Simulation summary

Within PET-OMAD-S (machine-learned potential), tetragonal Ag1 Mg3 Sr4 (110) in #123 (14.3 Å thick film) is found to have a γ_surf of 0.41 J m⁻².